Computed values

## Cu2TlGaSe4 [I-42m]
N12 results
shear modulus (Hill average): 23.92 GPa
Young's modulus (Hill average): 62.95 GPa
elastic constant C11: 77.11 GPa
elastic constant C12: 46.62 GPa
elastic constant C13: 47.80 GPa
elastic constant C33: 74.88 GPa